First-principles data

Task: estimate the r2SCAN+rVV10 result for TlBaSCl (space group R3m, no. 160).
Answer: largest normal-mode wavenumber at the simulation cell's Brillouin-zone center 210.8 1/cm

Q: What does DFT (PBEsol) give for SnCs₂BrCl₃I₂ (space group Fmm2, no. 42)?
A: The largest normal-mode wavenumber at the simulation cell's Brillouin-zone center is 273.4 1/cm and the E_mix (ref. Cs₂SnBr₄I₂ and Cs₂SnCl₄I₂, both I4/mmm) is 1.784 meV/atom.